Relaxed structures from a DFT study of a free-standing (101) film of 6 cation layers cut from tetragonal (P42/nmc) HfO2; indexed on a 3.6 × 3.6 × 5.2 Å cell, with 2 H2O taken up on each face, doped with 1 Al for Hf and 1 interstitial H per 45 Å² cell

They can include metastable forms, forms that only their symmetry keeps from distorting, and reference structures, such as a clean host or a free molecule. Many lattices were held, and may come from another functional. Learned potentials proposed many of the starting structures, and made any amorphous part.

A film (1 Al, 9 H, 23 Hf and 52 O atoms), relaxed in r2SCAN+rVV10:
85
Lattice="7.1306 0 0 3.5653 6.2695 0 0 0 34.5" pbc="T T F"
H 1.811 1.469 7.02
H 5.127 0.43 7.285
O 5.797 0.934 7.756
O 2.21 1.824 7.816
H 7.069 0.047 8.032
H 1.965 3.219 8.216
O 4.246 5.859 8.537
O 8.987 4.062 8.803
O 5.316 3.425 9.122
O 7.287 6.214 9.242
Hf 1.874 0.961 9.649
Hf 5.261 1.361 9.664
Hf 7.083 4.231 9.695
O 7.283 2.047 9.885
Hf 3.65 4.38 9.902
O 3.389 2.281 10.333
O 5.41 5.416 10.726
O 9.518 5.895 10.701
O 7.607 4.06 11.605
O 5.393 1.853 11.933
O 1.683 1.399 12.056
O 3.689 4.212 12.051
Hf 3.481 2.231 12.595
Hf 8.958 5.401 12.598
Hf 7.128 2.396 12.792
Hf 5.262 5.578 12.767
O 3.632 0.091 12.956
O 7.04 0.184 13.354
O 8.985 3.506 13.581
O 5.858 3.87 13.703
O 3.948 2.183 14.63
O 7.209 2.197 14.899
O 8.828 5.725 14.963
O 5.378 5.975 15.028
Hf 7.027 0.29 15.571
Hf 8.903 3.548 15.58
Hf 3.58 0.421 15.745
Hf 5.402 3.422 15.708
O 3.556 4.413 16.174
O 7.221 4.307 16.335
O 2.192 1.855 16.556
O 5.395 1.52 16.653
O 0.239 0.358 17.624
O 3.426 0.083 17.72
O 5.35 3.911 17.841
O 9.029 3.727 18.309
Al 5.695 1.326 18.451
Hf 3.657 4.798 18.538
Hf 1.968 1.522 18.566
Hf 7.11 4.539 18.599
O 4.049 2.003 19.026
O 7.03 2.307 19.204
O 5.355 5.934 19.491
O 9.159 6.074 19.474
H 4.239 2.766 19.611
O 3.935 4.166 20.469
O 7.141 4.508 20.714
O 1.987 1.907 20.789
O 5.366 1.857 21.429
Hf 7.286 2.553 21.451
Hf 5.396 5.696 21.483
Hf 8.902 5.987 21.517
O 7.258 0.377 21.887
Hf 3.561 2.67 21.892
O 3.519 0.331 22.317
O 9.144 4.127 22.344
O 5.035 4.113 22.738
O 7.348 2.677 23.496
O 3.102 2.417 23.838
O 9.131 6.079 24.069
O 1.66 0.005 24.426
Hf 8.895 3.939 24.42
Hf 3.714 0.647 24.721
Hf 5.351 4.084 24.676
Hf 7.089 1.083 24.834
O 7.165 4.812 25.12
O 5.313 2.135 25.185
O 3.51 4.317 25.608
O 8.317 2.491 25.869
H 3.422 5.126 26.236
H 1.918 2.051 26.371
O 3.24 1.006 26.634
O 6.838 0.261 26.694
H 3.937 1.426 27.147
H 7.29 0.572 27.48

A film (1 Al, 9 H, 23 Hf and 52 O atoms), relaxed in r2SCAN+rVV10:
85
Lattice="7.1306 0 0 3.5653 6.2695 0 0 0 34.6" pbc="T T F"
H 7.521 1.421 6.977
H 4.789 0.436 7.117
O 1.212 1.554 7.465
O 5.474 0.791 7.693
H 10.161 5.932 7.898
H 8.475 2.968 8.048
O 3.763 5.469 8.396
O 8.521 3.738 8.707
O 6.817 5.922 8.902
Hf 1.483 0.654 9.248
O 5.138 3.183 9.29
Hf 4.823 1.055 9.617
O 2.987 1.969 9.723
Hf 3.239 4.014 9.787
Hf 6.814 4.149 9.809
O 7.006 1.607 10.202
O 8.814 5.465 10.55
O 5.02 5.327 10.712
O 2.997 3.706 11.75
O 4.869 1.534 11.762
O 7.077 3.871 11.833
Hf 6.795 1.854 12.283
O 1.66 1.323 12.378
Hf 8.76 4.995 12.655
Hf 5.227 5.488 12.752
O 10.378 6.134 12.953
Hf 3.388 2.184 13.051
O 7.121 6.085 13.36
O 4.957 3.649 13.514
O 9.073 3.545 14.103
O 6.908 2.081 14.414
H 7.728 2.664 14.421
O 4.041 1.851 14.926
O 5.129 5.803 15.011
Hf 5.249 3.463 15.561
O 9.02 5.777 15.567
Hf 3.477 0.078 15.674
Hf 7.141 0.562 15.929
O 7.093 4.267 15.913
Al 8.939 3.863 16.024
O 1.633 1.988 16.412
O 3.606 4.11 16.504
O 5.814 1.938 16.876
O 3.383 0.294 17.646
O 0.451 0.194 17.857
O 8.749 4.029 18.02
Hf 1.85 1.689 18.471
O 5.482 4.072 18.511
Hf 3.481 4.673 18.679
Hf 5.489 1.966 18.864
Hf 7.164 5.021 18.993
O 3.558 2.57 19.09
O 7.369 2.421 19.546
O 8.989 6.245 19.465
O 2.273 0.162 19.932
O 3.585 4.73 20.697
O 7.484 4.718 20.984
O 5.37 2.154 21.112
Hf 9.138 6.095 21.548
O 2.043 2.163 21.582
Hf 7.25 2.828 21.787
Hf 2.08 0.055 21.96
Hf 3.719 3.129 22.017
O 7.262 0.718 22.191
O 3.968 0.563 22.643
O 5.46 4.319 22.7
O 9.43 4.54 22.789
O 7.507 2.975 23.814
O 3.569 2.794 24.027
O 1.908 0.31 24.288
O 5.884 0.034 24.707
Hf 5.671 4.195 24.731
Hf 9.214 4.243 24.769
Hf 4.039 0.921 24.894
Hf 7.423 1.325 25.17
O 7.352 5.089 25.304
O 5.644 2.357 25.512
O 3.935 4.542 25.826
O 8.68 2.756 26.127
H 3.956 5.329 26.473
H 2.286 2.296 26.62
O 3.47 1.233 26.818
O 0.426 0.469 27.002
H 4.165 1.642 27.345
H 1.128 0.68 27.623
